Computed values

| compound | space group | system | theory | result |
|---|---|---|---|---|
| (112̄0)-oriented Hf₄InGaN₂ surface | P6̄m2 | 4.8 Å thin film | DFT (r2SCAN) | mean nearest-neighbour distance 2.305 Å; film thickness (nucleus to nucleus) 3.246 Å; shortest interatomic contact 2.064 Å |
| CsPbInCl6 | P312 | - | DFT-PBEsol | VRH shear modulus G 3.86 GPa; Hill-averaged Young's modulus 10.53 GPa; elastic stiffness c11 23.75 GPa; elastic stiffness c12 17.06 GPa |